Computed values

Crystal & Space group & Functional & Volume [Å³ per atom] \\
\hline
Al2GaN5SiZn & P2_1, No. 4 & HSE & 10.5 \\
Ag2CsS3SeV & Pna2_1, No. 33 & r2SCAN+rVV10 & 26.9 \\
B12BeH12 & P4_2/m, No. 84 & r²SCAN & 8.0 \\
GaO3Sc & R-3, No. 148 & r²SCAN & 10.6 \\
B2O6S & Cc, No. 9 & r2SCAN+rVV10 & 11.4 \\
MoReSi16W6 & Pmma, No. 51 & r²SCAN & 13.3 \\
KPdTe & P4/nmm & r2SCAN+rVV10 & 27.6 \\
V16N17 & P1 & r²SCAN & 8.7 \\
Cu3GeMg2 & P6_3/mmc, No. 194 & r²SCAN & 14.5 \\
Hf4N8SiZr2 & I4/mmm, No. 139 & r²SCAN & 11.9 \\
FeMo5O36Y18 & P-3, No. 147 & r2SCAN+U & 14.1 \\
B8C8Nb5Ta6V3 & Cm, No. 8 & r²SCAN & 10.4 \\
CuLa5Sb3 & P6_3/mcm, No. 193 & GGA-PBEsol & 28.7 \\
O6TiY3 & Ia-3, No. 206 & r2SCAN+U & 13.9 \\
Sc2W7 & I4/mmm & r²SCAN & 17.5 \\
N2Re5Ru & Pmc2_1, No. 26 & r²SCAN & 12.1 \\